DFT results

Calculations on AmMo(PO4)2 in C2/m with HSE06 yield a magnitude of the largest Am magnetic moment within atomic spheres of 5.52 Bohr magnetons and a magnitude of the largest Mo magnetic moment within atomic spheres of 1.72 Bohr magnetons.
Calculations on CaPd4In3 in P4/mmm with r2SCAN yield a Fermi-level DOS projected onto Ca 3d orbitals (per eV per Ca atom) of 0.25, a Fermi-level DOS projected onto Pd 4d orbitals (per eV per Pd atom) of 0.22, a Fermi-level DOS projected onto In 5s orbitals (per eV per In atom) of 0.086 and a Fermi-level DOS projected onto In 5p orbitals (per eV per In atom) of 0.42.
Calculations on Rb4KReO6 in No. 12 with r²SCAN + SOC yield a magnitude of the valence-band spin splitting of 0.00 meV, a k-linear spin-splitting coefficient of the valence band of 0.00 eV Å, a conduction-band spin splitting of 0.00 meV and a conduction band spin splitting parameter α_c of 0.00 eV Å.
Calculations on Y2Cu4SnGe3 in No. 115 with HSE06 yield a calculated energy band gap of 0.00 eV.
With r2SCAN, we obtain for YMnFeP2 in I-4m2 a magnetic moment of 0.00 μB/atom.
Calculations on Tl2SnF4 in No. 11 with r2SCAN yield an average volume per atom of 20.4 Å³/atom.
With r²SCAN+rVV10, we obtain for La2ScTe2S2 in I4/mmm an unscreened Drude plasma energy of 2.54 eV, a minimum principal-axis bare plasma energy ħω_p,min of 2.31 eV, an energy of the lowest plasmon mode of 15.58 eV, a solar absorptance at zero transmittance of 70 %, a T_vis of a 10 nm film of 61 % and a width of the photon-energy range with hyperbolic dispersion of 0.00 eV.
With r2SCAN, we obtain for WPd12In3 in No. 123 a K_0 of 173 GPa.